Computed values

formula  symmetry  case  theory  remark  result
amorphous In-Ga-Zn oxide (In:Ga:Zn = 1:3:2)  -  Zn atom (bonded to 4 O at 1.87 to 2.17 Å), defect-free, quenched sample 3  r2SCAN with semicore states  such values missed their lab check; a learned potential made the glass  quadrupole coupling C_Q of ⁶⁷Zn 28.0 MHz
Zr-N bond breaking by aqueous HCl etchant on surface-oxidized Zr nitride (surface cluster model Zr(OH)₃-NH₂)  -  microsolvated by 3 additional H2O, c(preassociated etchant) = 1 mol/L, entering ligand first adds to the metal center  r2SCAN-D4/SMD//B3LYP-D4  this method missed its lab check; the change with temperature is unreliable; the metal has fewer neighbors than in many solids, so may react far more easily than its film; the metal may hold too few waters; ωB97M-V's barriers on metals are below measured ones  log10 of the Eyring rate per bond in s⁻¹ (80 °C, 1 mol/L of preassociated etchant) 4.8
*SiH₄ + *Cl → *SiH₃ + *HCl on the mixed Si/Ti-terminated Ti₅Si₃(0001) surface  -  -  optB88-vdW//rev-vdW-DF2  not checked against measurements; the program warned about an electronic state  reaction energy (each species adsorbed separately) 2.64 eV
CHCHCHC* + O* -> CCHCHC* + OH* on Rh (111)  -  -  optB88-vdW//rev-vdW-DF2  not checked against measurements  reaction energy (each species adsorbed separately) 0.05 eV
tetragonal zirconia  -  substitutional chromium on the zirconium site  r2SCAN with HSE06 band edges  this method missed its lab check on levels  zero phonon line (electron capture at charge 0) 3.03 eV; relaxation energy (electron capture at charge 0) 1.80 eV; mean phonon energy (electron capture at charge 0) 54 meV; lower bound on the Huang Rhys factor (electron capture at charge 0) 33.6; classical barrier to nonradiative capture (electron capture at charge 0) 0.21 eV; emission width at 300 K (electron capture at charge 0) 0.83 eV
α-cristobalite SiO₂(101) surface with 4.9 single silanol groups per nm²  -  band of the Si-O stretch of OH bonded to Si (mixed with the motion of the slab's own bonds; bend of OH bonded to Si; the higher in wavenumber of 2 such; one mode per cell), cell area 1.6 nm²  HSE06-D3(BJ)  such values missed their lab check in r2SCAN+rVV10  harmonic wavenumber 961 cm-1
orthorhombic titanium monosilicide  No. 62  Ti randomly substituted for Si, concentration 12% on the silicon sublattice, 6.2 per 100 sites overall, frozen ions, orientationally averaged  r2SCAN + Kubo-Greenwood on PBEsol geometries  not checked against measurements; may be somewhat high, as the method gives the perfect crystal a resistivity too; the host has few or slow carriers, so it may be off severalfold; run without spin, though such a defect may be magnetic  residual resistivity 169 μΩ cm; residual resistivity per defect concentration 27 μΩ cm per % of sites
the gas-phase reaction PH2(NiPr2) → PH + HNiPr2  -  -  transition-state theory on ωB97M-V//PBE0-D3(BJ)  not checked against measurements; the products need a change of spin  log10 of the high-pressure rate constant in s⁻¹ (200 °C) -10.8; log10 of the high-pressure rate constant in s⁻¹ (300 °C) -6.5; log10 of the high-pressure rate constant in s⁻¹ (400 °C) -3.5
hydroxylated m-HfO₂(1̄11) with terminal and bridging OH coverages of 2.3 and 2.3 nm⁻²  -  O atom (in C8H21HfN2O; bonded to H and Hf, and to Hf of the surface; donating an H bond to O) of the adsorbed product of the step O-Hf(NEt2)3* + H2O → O-Hf(NEt2)2(OH)* + HNEt2 (earlier: Hf(NEt2)4 binds at O-H and loses NEt2 as HNEt2), surface concentration Γ = 0.76 nm⁻²  r2SCAN on r2SCAN+rVV10 geometries  the product may have lower forms  Bader charge of O (ground state) -1.34 e; Bader charge of O (with the core hole, counting its charge) -0.83 e; adsorbate's gain of Bader electrons with the core hole (which overstates the charge transfer) 0.22
aqueous oxidation of the Si-C bond of Si(OH)3-CH2SiH3 (a cluster model of SiC or SiCO) by HO2⁻  -  3 extra explicit H2O, [etchant] = 1 M, multistep oxidation pathway  ωB97M-V/SMD//B3LYP-D4  this method missed its lab check; probably too high, as this functional overestimates saddles with a long O-O bond  electronic energy of the second transition state relative to the separated reactants (C-O forms, Si-C breaks, O-O breaks and H transfer) 47.1 kJ/mol
diamond cubic silicon  No. 227  substitutional tantalum impurity, charge state q = 0, spin S = 1/2, defect density 1×10²⁰ cm⁻³  HSE06 (partly with r2SCAN force constants) + T-matrix and Boltzmann transport  the same calculation in r2SCAN missed its lab check; leaves out scattering by the defect's spin or reorientation; rough, as its electronic state depends on the k-points  mean phonon-defect scattering rate from the mass change alone (1 THz) 1.0 ns⁻¹; mean phonon-defect scattering rate from the mass change alone (1.5 THz) 8.8 ns⁻¹; mean phonon-defect scattering rate from the mass change alone (2 THz) 86 ns⁻¹; mean phonon-defect scattering rate from the mass change alone (3 THz) 180 ns⁻¹; mean phonon-defect scattering rate from the mass change alone (4 THz) 78 ns⁻¹; mean phonon-defect scattering rate from the mass change alone (6 THz) 72 ns⁻¹
(0001) face of AlN with three quarters of its outermost aluminum atoms bound to NH₂ and the remainder to NH₃  -  C atom (in C4HF5; bonded to 2 F and C) of reacted hexafluorobutadiene (split into C4HF5 (with H from the slab, on N) and F (with no bond to the surface)), surface concentration Γ = 1.00 nm⁻²  r2SCAN ΔSCF on r2SCAN+rVV10 geometries  not checked against measurements; the slab has an unscreened polarization field; other products may be lower  core-level C 1s binding-energy shift (relative to C bonded to 2 F and C in gaseous C4F6) -2.80 eV; initial-state part of the C 1s shift (relative to C bonded to 2 F and C in gaseous C4F6) -1.74 eV; final-state (screening) part of the C 1s shift (relative to C bonded to 2 F and C in gaseous C4F6) -1.06 eV
cubic NaPd₃O₄  No. 223  r2SCAN-optimized geometry  r2SCAN with spin–orbit coupling + Boltzmann transport with a constant relaxation time  the same calculation in r2SCAN missed its lab check on Hall coefficients for a constant mean free path  ordinary weak-field Hall coefficient at 295 K (negative if electron-like) 1.91 ×10⁻¹⁰ m³/C
cubic scandium trialuminide  No. 221  γ-line for a rigid shift of 1/2[11̄0] on the (111) plane, glide-plane interlayer distance 2.38 Å, biaxially compressed by 2% parallel to the slip plane  DFT-r2SCAN  not checked against measurements  unstable stacking fault energy (relaxed only along the normal) 1054 mJ/m²; fraction of the slip at the energy's maximum (relaxed only along the normal) 0.6; greatest restoring stress (relaxed only along the normal) 10.37 GPa; fault energy after the whole slip (relaxed only along the normal) 606 mJ/m²
Cu₂O(100) with 5.6 bridging OH per 100 Å² (model for the native oxide on copper)  -  H2O adsorbed on a full inhibitor layer of acetic acid (bound by AcOH + OH* → C2H3O2* + H2O; 5.6 per nm²), 1.43 nm² supercell  r2SCAN+rVV10  the reference surface relaxed to a lower form  change in the cell's dipole moment on adsorption (positive if its positive end points outward) -0.01 e Å; zero-point correction to the adsorption energy 0.11 eV; harmonic entropy of adsorption (250 °C, 1 bar) -155 J/(mol K)
cubic tungsten  No. 223  cobalt diffusion via vacancies, occupying the W lattice site, associated with a missing W atom  RPBE on r2SCAN geometries  -  magnetic moment of Co (in the lowest state) 0.65 μB
AlClF₂* → AlF₂* + Cl* step on the Al-terminated γ-TiAl(110) slab  -  -  rev-vdW-DF2  this method missed its lab check  activation barrier from the adsorbed reactant 0.47 eV; energy of the transition state relative to the gas-phase reactant -1.73 eV
amorphous In-Ga-Zn-O (In:Ga:Zn = 2:1:1)  -  Ga atom (bonded to 5 O; 1.96 Å from the defect) at an O vacancy (charge +2; the missing O was bonded to 1 In, 1 Ga and 2 Zn; nearest metals Zn at 1.9 Å, Ga at 2.0 Å, In at 2.0 Å, Zn at 2.7 Å and Zn at 3.7 Å)  LAK on r2SCAN geometries  such values missed their lab check; a learned potential made the glass; includes a lasting rearrangement of the glass  quadrupole coupling C_Q of ⁷¹Ga 27.1 MHz
gas-phase reaction SeF2 + NH3 → SeF(NH2) + HF  -  -  r2SCAN-D4//PBE0-D3(BJ)  not checked against measurements  reaction enthalpy at 298 K -50.5 kJ/mol
gas-phase bond fission of C₂H₃Cl yielding CHClCH + H  -  parent molecule: chloroethylene  PBE0-D3(BJ)//ωB97X-D3(BJ)  not checked against measurements  bond dissociation energy at 0 K 4.63 eV
gaseous LuCl2⁻  -  singlet, anion of: lutetium dichloride  ωB97X-D3(BJ)  -  harmonic wavenumber (mode 1 of 3 in ascending order) 10 cm-1; harmonic wavenumber (mode 2 of 3 in ascending order) 275 cm-1; harmonic wavenumber (mode 3 of 3 in ascending order) 293 cm-1
amorphous In-Ga oxide (In:Ga = 1:1)  -  O atom (bonded to 3 In and 1 Ga; 3.72 Å from the defect) at interstitial H (charge -1; as a hydroxyl; nearest metals Ga at 2.6 Å, In at 2.6 Å, In at 2.6 Å, In at 2.7 Å and In at 3.2 Å)  DFT-r2SCAN  not checked against measurements; a learned potential made the glass; it may ionize in a larger cell; metals trap two of the electrons, and in HSE06 such forms are almost never as stable as charge +1; without the cell's charged background, about 0.2 eV higher per unit of positive charge; with the core hole its sign may differ  initial-state O 1s binding-energy shift (relative to its element's mean in the defect-free film) -0.06 eV; initial-state O 1s binding-energy shift (relative to the same atom without the defect) -0.18 eV
amorphous In-Zn oxide (In:Zn = 1:3)  -  O atom (bonded to 2 In and 2 Zn; 3.47 Å from the defect) at an O vacancy holding one H (charge +1; as H on metal; the missing O was bonded to 1 In and 3 Zn; nearest metals Zn at 1.7 Å, In at 2.1 Å, Zn at 2.2 Å, Zn at 2.5 Å and Zn at 3.1 Å)  DFT-r2SCAN  such values missed their lab check; a learned potential made the glass  quadrupole coupling C_Q of ¹⁷O -1.97 MHz; field-gradient asymmetry η 0.59
a-InGaZnO₄ at a low density of 4.75 g/cm³  -  O atom (bonded to 2 In, 1 Ga and 1 Zn; 3.37 Å from the defect) at an O vacancy holding one H (charge +1; as H on metal; the missing O was bonded to 2 In and 1 Ga; nearest metals Ga at 1.9 Å, In at 2.4 Å, In at 2.9 Å, Zn at 3.3 Å and Zn at 4.0 Å)  DFT-r2SCAN  such values missed their lab check; a learned potential made the glass; the sign means little, as η is near 1  quadrupole coupling C_Q of ¹⁷O 0.79 MHz; field-gradient asymmetry η 0.90